loss of one H atom from adsorbed SiH3F to the Mo(110) surface, leaving SiH2F* and H*; rev-vdW-DF2 (remark: this method missed its lab check; it probably has a faster way to split); forward barrier Ea,fwd, referenced to the adsorbed reactant 0.01 eV; transition-state energy referenced to the vapour-phase reactant -2.47 eV
reaction Ru(EtCp)(dmpd)* → Ru(dmpd)* + (EtCp)* on Ru(0001) precovered with 0.6 (EtCp) per nm², 1.59 nm² cell, dmpd: 2,4-dimethylpentadienyl; optB88-vdW//rev-vdW-DF2 (remark: the same calculation in rev-vdW-DF2 missed its lab check on clean surfaces' barriers; DFT didn't follow the whole path; the saddle is mainly another motion than the bond's breaking); forward barrier Ea,fwd, referenced to the adsorbed reactant 1.15 eV